DFT results

Fm-3m MgO(100) on Cmc21 Al4CO4(010) by r²SCAN+rVV10 with HSE06 band edges -> valence offset (film less substrate) 0.53 eV, conduction offset (film less substrate) 2.01 eV
cubic InAs (100)/chalcopyrite ZnSnSb<sub>2</sub> (100), coincidence cell 3 by HSE06 (remark: not checked against measurements) -> valence offset (film less substrate) -0.67 eV, conduction offset (film less substrate) -0.75 eV
orthorhombic BaB<sub>2</sub>Se<sub>6</sub> (001)/cubic MgAl<sub>2</sub>O<sub>4</sub> (110) by r²SCAN+rVV10 with HSE06 band edges -> valence offset (film less substrate) 2.14 eV, conduction offset (film less substrate) -2.54 eV
tetragonal KrF<sub>2</sub> (101)/rhombohedral Ba<sub>3</sub>As<sub>2</sub>O<sub>8</sub> (01-12) by r²SCAN+rVV10 with HSE06 band edges -> valence offset (film less substrate) -1.45 eV, conduction offset (film less substrate) -3.07 eV
Pa-3 RuSe2(100) on Fm-3m SrO(100) by r²SCAN+rVV10 with HSE06 band edges -> valence offset (film less substrate) -0.20 eV, conduction offset (film less substrate) -3.75 eV
I-42d AgGaS2(103) on I-42d AgAlSe2(103) by HSE06 (remark: not checked against measurements) -> valence offset (film less substrate) -0.16 eV, conduction offset (film less substrate) -0.20 eV
fluorite CaF<sub>2</sub> (110)/orthorhombic Ag<sub>2</sub>GeO<sub>3</sub> (001) by r²SCAN+rVV10 with HSE06 band edges -> valence offset (film less substrate) -3.83 eV, conduction offset (film less substrate) 4.42 eV
cubic InAs (110)/cubic CsPbCl<sub>3</sub> (100) by r²SCAN+rVV10 with HSE06 band edges -> valence offset (film less substrate) 0.56 eV
P-4m2 AlInAs2(112) [zincblende (110)] on I-42d AgInS2(110), fit 3 by r²SCAN+rVV10 (remark: not checked against measurements) -> valence offset (film less substrate) 0.54 eV, conduction offset (film less substrate) 0.88 eV
P-43m Cu3VS4(100) on F-43m BN(110) by r²SCAN+rVV10 with HSE06 band edges -> valence offset (film less substrate) 2.79 eV, conduction offset (film less substrate) -1.00 eV
monoclinic SrGa<sub>4</sub>O<sub>7</sub> (100)/tetragonal MgF<sub>2</sub> (101) by r²SCAN+rVV10 with HSE06 band edges -> valence offset (film less substrate) 2.72 eV, conduction offset (film less substrate) -2.54 eV
rhombohedral BaNiF<sub>6</sub> (10-10)/cubic Sc<sub>2</sub>O<sub>3</sub> (100) by r²SCAN+rVV10 with HSE06 band edges -> valence offset (film less substrate) -1.36 eV, conduction offset (film less substrate) -3.06 eV
tetragonal SnO<sub>2</sub> (100)/cubic AgBr (110) by r²SCAN+rVV10 with HSE06 band edges -> valence offset (film less substrate) -1.97 eV, conduction offset (film less substrate) -1.06 eV
orthorhombic MoO<sub>3</sub> (100)/spinel ZnAl<sub>2</sub>S<sub>4</sub> (111) by r²SCAN+rVV10 with HSE06 band edges -> valence offset (film less substrate) -2.96 eV, conduction offset (film less substrate) -3.17 eV
zircon-type TaBO<sub>4</sub> (100)/tetragonal ZnGeAs<sub>2</sub> (101) by r²SCAN+rVV10 with HSE06 band edges -> valence offset (film less substrate) -4.15 eV, conduction offset (film less substrate) 0.12 eV
monoclinic TiS<sub>3</sub> (001)/rhombohedral AlF<sub>3</sub> (11-20) by r²SCAN+rVV10 with HSE06 band edges -> valence offset (film less substrate) 7.93 eV, conduction offset (film less substrate) -1.73 eV
foordite SnNb<sub>2</sub>O<sub>6</sub> (100)/cubic Rb<sub>2</sub>O (111) by r²SCAN+rVV10 with HSE06 band edges -> valence offset (film less substrate) -0.45 eV, conduction offset (film less substrate) -0.72 eV
I-42d ZnSnP2(110) on I-42d MgSiAs2(110) by HSE06 (remark: this method missed its lab check) -> valence offset (film less substrate) 0.19 eV, conduction offset (film less substrate) 0.15 eV
tetragonal Sr<sub>2</sub>ZnN<sub>2</sub> (001)/tetragonal WO<sub>3</sub> (001) by r²SCAN+rVV10 with HSE06 band edges -> valence offset (film less substrate) 1.97 eV, conduction offset (film less substrate) 1.93 eV
cubic AlP (110)/tetragonal AlGaAs<sub>2</sub> (100) [zincblende (110)], coincidence cell 3 by r²SCAN+rVV10 with HSE06 band edges (remark: this method missed its lab check) -> valence offset (film less substrate) -0.94 eV, conduction offset (film less substrate) -0.42 eV
P-3m1 Sm2O2S(0001) on Pnma SrZnO2(001) by r²SCAN+rVV10 with HSE06 band edges (remark: 4f levels left out) -> valence offset (film less substrate) 0.40 eV, conduction offset (film less substrate) 0.48 eV
rhombohedral Ba<sub>2</sub>NF (10-11)/rhombohedral BaGeF<sub>6</sub> (01-12) by r²SCAN+rVV10 with HSE06 band edges -> valence offset (film less substrate) 6.71 eV, conduction offset (film less substrate) -0.01 eV
rhombohedral MgTiO<sub>3</sub> (0001)/hexagonal CdSe (0001)A by r²SCAN+rVV10 with HSE06 band edges -> valence offset (film less substrate) -2.86 eV, conduction offset (film less substrate) 0.95 eV
rhombohedral CsICl<sub>2</sub> (01-12)/tetragonal SnO (001) by r²SCAN+rVV10 with HSE06 band edges -> valence offset (film less substrate) -2.51 eV, conduction offset (film less substrate) 0.45 eV